PBEsol predicts that Ni5Pd (P4/mmm) (no spin) has a volume of 11 Å³/atom.
vdW-DF-C09 predicts that C2ClNO (P-1) has an electron effective mass of 3.51 m_e.
HSE06 predicts that Au7Zn2 (P-31m) has a formation energy of -0.1 eV/atom.
HSE06 gives Co5Ge3Pd (Amm2) (remark: doubtful) a volume of 13 Å³/atom.
PBEsol gives KO6RbU2 (Fm-3m) a lattice constant a of 8.594 Å, a density of 7.290 g/cm³, a mean distance to the nearest neighbour of 2.326 Å, a shortest distance from Rb to its first shell of neighbours of 3.038 Å and a longest distance from Rb to its first shell of neighbours of 3.038 Å.
r2SCAN predicts that Ag2HfS2Se (C2/m) has a hole mass (harmonic mean over directions) of 0.669 m_e.
GAM gives AuCu3DyIn (R3m) (remark: doubtful) a density of states within about 0.2 eV of the Fermi level of 1.989 states/eV per atom.
GAM gives Fe7Mn3Pd2Pt2 (P4mm) (remark: not the ground state) a density of states within about 0.4 eV of the Fermi level of 0.646 states/eV per atom, a spin polarisation near the Fermi level of -38.62 % and a largest spin moment on one atom of 3.386 μB.
HSE06 predicts that PdAuIn4 (P4/mmm) (remark: without LO-TO splitting) has a highest zone-center phonon of 161 cm-1.
PBEsol gives BaBiCdNa (P4/nmm) a lowest optical phonon at the zone centre (negative if imaginary) of 23.83 cm⁻¹.
PBEsol gives Fe2Mo (P6_3/mmc) (+1.5% biaxial strain in the (11-20) plane) (remark: doubtful) a magnetic moment of 0.4 μB/atom.
PET-OMat-S (machine-learned potential) gives Cd2Mg4S5Se (P3m1) a formation energy of -1.1 eV/atom.
WC predicts that Ca2GeSiSr2 (Imma) has a hole mass (harmonic mean over directions) of 0.332 m_e.
LAK gives CMo3N3Nb (Amm2) a density of states within about 0.2 eV of the Fermi level of 0.341 states/eV per atom.
SevenNet-0 (machine-learned potential) predicts that AlLaO9Y4 (Cm) has a lowest optical phonon at the zone centre (negative if imaginary) of 67.95 cm⁻¹.
PBEsol gives FeGa2Ti6 (P-62m) a formation energy of -0.4 eV/atom.
SevenNet-0 (machine-learned potential) gives NbPt6Zn (P4/mmm) a volume of 16 Å³/atom.
LDA gives simple cubic phosphorus (at 2.5 GPa) a density of states within about 0.2 eV of the Fermi level of 0.303 states/eV per atom and a mean Fermi velocity of 15.95 10⁵ m/s.
r2SCAN predicts that BaPbAg2Te2F2 (P4mm) has a formation energy of -1.7 eV/atom.
PBEsol gives Fe2RuSc3Si3 (Amm2) a volume of 14 Å³/atom.
TPSS gives BiO6PtTl (P312) a density of states within about 0.2 eV of the Fermi level of 0.177 states/eV per atom.
PBEsol gives W4Mo3 (R-3m) (+2.4% biaxial strain in the (0001) plane, other dimensions held) a density of states within about 0.2 eV of the Fermi level of 0.526 states/eV per atom, an energy relative to the unstrained cell of 36.73 meV/atom and a mean in-plane stress, positive in tension of 14.89 GPa.
PET-MAD-S 1.6 (machine-learned potential) predicts that CdPb3Se4 (P4/mmm) (-1.5% uniaxial strain along [110]) has a volume of 28 Å³/atom.
PBEsol predicts that BGaP2 (P-4m2) (remark: without LO-TO splitting) has a highest zone-center phonon of 677 cm-1.
PBEsol predicts that Au2Hf (I4/mmm) has a density of states within about 0.2 eV of the Fermi level of 0.481 states/eV per atom and a mean Fermi velocity of 3.105 10⁵ m/s.
HSE06 gives Ga3La3Ru2 (C2/m) a density of states within about 0.2 eV of the Fermi level of 0.431 states/eV per atom.
HSE06+D3(BJ) predicts that C9H5N (P-1) (+1.5% biaxial strain in the (001) plane, other dimensions held) (remark: doubtful: a control may not isolate what it is meant to, or may not be quite as described) has a calculated band gap of 3.9 eV.
HSE06 gives AgSb3Sr2Zn2 (P6_3/mmc) (at 0.5 GPa) a calculated band gap of 0.0 eV.
MS-PBEl gives CuMnRbTe2 (I-4m2) a calculated band gap of 0.7 eV.
PBEsol predicts that CsI6RbSn (P4_2/mmc) has a highest zone-centre vibration of the computed cell of 159.1 cm⁻¹ and an energy relative to the F-43m order of -0.243 meV/atom.
MS2 gives BaNbO6Sb (P312) a formation energy of -2.4 eV/atom.
vdW-DF gives Ag3BiGa2Se6 (C2/m) a calculated band gap of 0.0 eV.